DFT results

Compound & System & Functional & Remark & Si(attacked)–H(attacking, from the molecule) distance [Å] \\
\hline
hydrogenated amorphous silicon carbide (a-SiC:H, 42 at.% H, Si$_{40}$C$_{44}$H$_{60}$ cell) & reaction Si-H + H2 → Si-H + H2 of one molecule with one Si-H bond, at one 1.48 Å bond picked as typical, with the attacked Si bonded to H at 1.48, C at 1.84, C at 1.88 and C at 1.95 Å, and the leaving H to 1 Si, in the product & r2SCAN+rVV10 & the glass is a bond-switching model & 1.48 \\
organosilicate glass (SiCOH) with one methyl group to three Si (modelled as Si30C10O55H30) & reaction Si-CH3 + H2 → Si-H + CH4 of one molecule with one Si-CH3 bond, at one 1.83 Å bond picked as typical, with the attacked Si bonded to 3 O and 1 C, and the leaving C to 3 H and 1 Si at angles of 110°, 111° and 112° to the bond, in the product & r2SCAN+rVV10 & the glass is a bond-switching model & 1.46 \\
amorphous SiN:H containing 20 at.% hydrogen (modeled as Si$_{44}$N$_{62}$H$_{26}$) & reaction Si-H + H2 → Si-H + H2 of one molecule with one Si-H bond, at one 1.48 Å bond picked as typical, with the attacked Si bonded to 1 H and 3 N, and the leaving H to 1 Si, in the product & r2SCAN+rVV10 & the glass is a bond-switching model & 1.48 \\
hydrogenated amorphous silicon, with 10% H (modelled as H12Si108) & reaction Si-H + H2 → Si-H + H2 of one molecule with one Si-H bond, at one 1.5 Å bond picked as typical, with the attacked Si bonded to H at 1.50, Si at 2.38, Si at 2.39 and Si at 2.41 Å, and the leaving H to 1 Si, in the product & r2SCAN+rVV10 & a learned potential made the glass & 1.50 \\
SiO$_{2}$ (amorphous, Si:OH = 6:1, model formula Si$_{36}$O$_{75}$H$_{6}$) & reaction Si-OH + H2 → Si-H + H2O of one molecule with one Si-OH bond, at one 1.61 Å bond picked as typical, with the attacked Si bonded to 4 O, and the leaving O to 1 H and 1 Si at an angle of 127° to the bond, in the product & r2SCAN+rVV10 & the glass is a bond-switching model & 1.47 \\
organosilicate glass (SiCOH) with one methyl group to each Si (modelled as Si22C22O33H66) & reaction Si-CH3 + H2 → Si-H + CH4 of one molecule with one Si-CH3 bond, at one 1.85 Å bond picked for a low product, with the attacked Si bonded to 3 O and 1 C, and the leaving C to 3 H and 1 Si at angles of 110°, 110° and 113° to the bond, in the product & r2SCAN+rVV10 & the glass is a bond-switching model & 1.48 \\
low-k organosilicate glass (SiCOH) with a 2:3 CH3:Si ratio (Si$_{27}$C$_{18}$O$_{45}$H$_{54}$ supercell) & reaction Si-CH3 + H2 → Si-H + CH4 of one molecule with one Si-CH3 bond, product geometry, one site chosen for a low TS energy (before reaction: bond length 1.83 Å, Si under attack bound to 3 O and 1 C, departing C bound to 3 H and 1 Si at 110°, 111° and 113° from the bond) & r2SCAN+rVV10 & the glass is a bond-switching model & 1.46 \\
amorphous hydrogenated silicon carbonitride (a-SiCN:H) containing 39 at.% hydrogen (Si$_{36}$N$_{22}$C$_{28}$H$_{54}$ model) & reaction Si-CH3 + H2 → Si-H + CH4 of one molecule with one Si-CH3 bond, at one 1.87 Å bond picked as typical, with the attacked Si bonded to 1 H and 3 C, and the leaving C to 3 H and 1 Si at angles of 105°, 113° and 114° to the bond, in the product & r2SCAN+rVV10 & the glass is a bond-switching model & 1.49 \\